Simulation summary

Q: What does HSE06-D3(BJ)//r²SCAN+rVV10 give for the reaction O-H* + MoO2Br2 → O-MoO2Br* + HBr on a-MoO3 surface (4.1 OH nm⁻²) representing the native oxide of molybdenum (1.46 nm² cell) (remark: r2SCAN+rVV10 missed its lab check on barriers; from a constrained structure, not a true saddle; one patch of a glass that a learned potential made)?
A: The activation barrier (from the adsorbed state) is 1.02 eV and the transition-state energy (relative to the separated reactants) is 0.18 eV.

Task: estimate the r²SCAN result for polar orthorhombic (Pca21) ZrO2 with Y on 6.25% of the cation sites and compensating vacancies on 1.56% of the O sites, with the dopants filling adjacent cation planes in turn, normal to the polar phase's c axis (stress-free, Zr30Y2O63 cell, lowest unconstrained path found for polarization reversal in 32 formula units) (remark: not checked against measurements).
Answer: switching barrier 16.2 meV per formula unit

Q: What does r²SCAN+rVV10 give for ZrO2 (polar orthorhombic, Pca2_1) co-doped with La on 12.5% and Ge on 6.25% of cation sites, with charge-compensating vacancies on 3.12% of the O sublattice (stress-free, one quasi-random Zr26La4Ge2O62 cell, lowest unconstrained path found for polarization reversal in 32 formula units) (remark: not checked against measurements; the polar phase is strongly distorted; a more distorted form of the stress-free polar phase is lower)?
A: The switching barrier is 86.3 meV per formula unit.

Task: estimate the r²SCAN+rVV10 result for the reaction O-H* + GaMe3 → O-GaMe2* + CH4 (first ligand exchange) on hydroxylated (101) surface of α-cristobalite SiO2, 4.9 OH nm⁻², all single silanols (1.63 nm² cell).
Answer: Bader charge of the reacting O atom at the transition state -1.50 e, Bader charge of the reacting H atom at the transition state 0.50 e, Bader charge of the reacting Ga atom at the transition state 1.41 e and Bader charge of the reacting C atom at the transition state -0.49 e

Task: estimate the ωB97X-D3(BJ) result for gaseous ReMe3 (name: trimethylrhenium).
Answer: Hirshfeld charge on the Re atom 0.27 e, Hirshfeld charge on each methyl ligand -0.08 e, Hirshfeld spin population on the Re atom 1.80 and Hirshfeld spin population on each methyl ligand 0.07

Task: estimate the r²SCAN+rVV10 result for the etch step (*Si)2(*SiF)Si• + XeF2(g) → (*Si)2(*SiF)SiF + XeF(g) (the dangling bond taking F from XeF2) on Si(100)-(2×1), with one F on each dimer atom (1.18 nm² cell).
Answer: zero-point correction to the adsorption energy before reaction 0.01 eV and zero-point correction to the reaction energy (from the separated reactants to the separated products) 0.00 eV

Task: estimate the BEEF-vdW on rev-vdW-DF2 geometries result for an ordered monolayer of the thiol C8H18S (R-SH → RS* + H*, R = octyl, H* on a surface anion) on bare (10-10) surface of AlN (2.59 molecules per nm², 2 per cell) (remark: this kind of calculation missed its lab check; such changes were mostly too negative).
Answer: change in work function on coating (the step in the vacuum level, with no band bending) -0.64 eV

Task: estimate the ωB97M-V//ωB97X-D3(BJ) result for the gas-phase dissociation GaH2(NH3) → GaH2 + NH3 (remark: not checked against measurements).
Answer: bond dissociation energy at 0 K 0.66 eV

Q: What does RPBE on rescaled rev-vdW-DF2 geometries give for Ir(111) with one Ir atom 4.4 Å below the surface replaced by P (remark: the same calculation in rev-vdW-DF2 missed its lab check on pure metals)?
A: The substitution energy (P taken from gaseous PH3 minus 3/2 H2, Ir returned to solid Ir) is 1.45 eV.

Q: What does r²SCAN give for H trapped at a vacancy of N in Ta2N (P-31m) (the lowest of the inequivalent N sites, H next to 6 Ta, including the vacancy's formation, H taken from H2 gas, removed N referred to the pure element) (remark: not checked against measurements)?
A: The solution energy (without zero-point energy) is 2.95 eV and the solution energy (with zero-point energy) is 2.96 eV.

Q: What does r²SCAN+rVV10 give for SiMeCl3 adsorbed on fluorinated α-Al2O3(0001), with 15.3 bridging F per nm² (coverage 0.73 per nm², intact)?
A: The net Bader charge on the adsorbate is 0.02 e and the vacuum level shift on adsorption is 0.18 eV.

Q: What does GGA-PBEsol give for ZrNiGa (P-62m) (remark: not checked against measurements; the lattice has imaginary phonons at 295 K in one or more functionals)?
A: The ballistic conductance per area (across the (0001) plane) is 0.577 ×10¹⁵ S/m², the ballistic conductance per area (across the (10-10) plane) is 0.106 ×10¹⁵ S/m², the ballistic conductance per area (across the (11-20) plane) is 0.107 ×10¹⁵ S/m², the ballistic conductance per area (across the (10-11) plane) is 0.499 ×10¹⁵ S/m² and the ballistic conductance per area (mean over all planes) is 0.308 ×10¹⁵ S/m².

Q: What does ωB97M-V//ωB97X-D3(BJ) give for gaseous MnBr3 (name: manganese tribromide) (remark: spin-contaminated)?
A: The Br 4p share of the orbital emptied by vertical ionization is 97 % and the root-mean-square radius of the orbital emptied by vertical ionization is 2.3 Å.

Q: What does r²SCAN+rVV10 give for wurtzite AlN co-doped with Ca on 2.08% of cation sites and O on 2.08% of anion sites (stress-free, one quasi-random Al47CaN47O cell)?
A: The effective coordination number of Al is 4.0, the mean bond length of Al is 1.890 Å, the effective coordination number of Ca is 4.0, the mean bond length of Ca is 2.199 Å, the effective coordination number of N is 4.0 and the mean bond length of N is 1.891 Å.

Task: estimate the PBE0-D3(BJ)//ωB97X-D3(BJ) result for gaseous WSF (name: fluorosulfidotungsten) (remark: not checked against measurements).
Answer: vertical ionization energy 9.26 eV, adiabatic ionization energy 8.50 eV and vertical electron affinity 1.72 eV

Task: estimate the ωB97M-V//PBE0-D3(BJ) result for the gas-phase reaction BMe2(SiH3) → BMe(SiH3) + Me (remark: not checked against measurements).
Answer: bond dissociation enthalpy at 298 K 423.2 kJ/mol, Gibbs energy of reaction at 298 K and 1 bar 378 kJ/mol, Gibbs energy of reaction at 500 K and 1 bar 346 kJ/mol and Gibbs energy of reaction at 700 K and 1 bar 314 kJ/mol

Task: estimate the GGA-PBEsol result for Al at the Σ13 (510)[001] symmetric tilt grain boundary in bcc Mo (one solute atom per 0.76 nm²) (remark: only its sign in r2SCAN was checked against measurements).
Answer: Rice-Wang change in the work of separation per solute atom (negative if embrittling) (solute left where the cleavage finds it) -0.96 eV

Q: What does HSE06 on r²SCAN geometries give for an H atom (of a hydroxyl; nearest O at 0.992 and 1.80 Å; its O has Zn at 2.02 Å (which has 4 O), In at 2.25 Å (5 O), In at 2.40 Å (5 O)) at interstitial H (charge +1; as a hydroxyl; nearest metals Zn at 2.5 Å, In at 2.6 Å, Ga at 2.6 Å, In at 2.7 Å and In at 3.0 Å) in In-Ga-Zn oxide (amorphous, 4:1:1 metal atomic ratio) (remark: such values missed their lab check, which had only other elements; a learned potential made the glass)?
A: The quadrupole coupling C_Q of ²H is 0.217 MHz and the field-gradient asymmetry η is 0.03.

Q: What does RPBE at r²SCAN's lattice give for a Mo substitutional on In next to a C substitutional on O in bixbyite indium sesquioxide (charge +3, C1 symmetry)?
A: The bond length C-O (at the defect) is 1.343 Å.

Q: What does r²SCAN give for the I1 stacking fault on (0001) in GaN (P63mc) (under 3% compressive strain along the plane's normal, counting the work against that constant stress)?
A: The expansion normal to the fault is 0.008 Å and the step in an electron's potential energy across the fault (going towards the cation face) is -0.132 eV.

Q: What does r²SCAN+rVV10 give for a free-standing (-111) film of 5 cation layers cut from monoclinic (P21/c) HfO2 (at -1.5% biaxial strain, bare) (remark: not checked against measurements; the k-mesh can miss a band edge)?
A: The electron affinity (from the bulk band edge, mean of both faces) is 2.83 eV.

Task: estimate the HSE result for the monoclinic polymorph of ZrO2 (P21/c) with 12.5% overall cation-site Si occupancy built up by filling adjacent cation layers in turn parallel to the bc plane of the polar phase (stress-free, Zr28Si4O64 cell).
Answer: mean static permittivity (at fixed strain) 19.1, lowest principal static permittivity (at fixed strain) 15.7, middle principal static permittivity (at fixed strain) 20.3 and highest principal static permittivity (at fixed strain) 21.3

Task: estimate the HISS result for interstitial H near the interface of monoclinic HfO2(001) on amorphous SiO2 (3.4 Å into the amorphous SiO2 from interface 2, bonded to 1 O at charge +1, bonded to 1 Si at charge -1, Fermi level at the VBM of monoclinic HfO2, against H2 molecules) (remark: one site in one model; not checked against measurements).
Answer: formation energy (charge 0) 2.44 eV and formation energy (charge -1) 5.74 eV

Task: estimate the transition-state theory on optB88-vdW//r²SCAN+rVV10 result for the reaction C4H9S* + H2O → BuSH + OH* at a full inhibitor layer of butanethiol (bound by BuSH → C4H9S* + ½ H2; 5.7 per nm²) on clean (0001) facet of Ru (1.57 nm² cell, gas at 10 Pa) (remark: r2SCAN+rVV10 missed its lab check on layers' densities and losses; a higher saddle may lie on the way).
Answer: Arrhenius activation energy of the reaction from the adsorbed state (250 °C) 0.85 eV, log10 of the rate constant of the reaction from the adsorbed state in s⁻¹ (250 °C) 3.4, log10 of the reverse rate constant in s⁻¹ (250 °C) 12.7 and log10 of the reaction probability per collision (250 °C) -18.0